Simulation summary

r²SCAN run on tetragonal MoGeSi (space group I4mm) finished: bulk modulus B = 195 GPa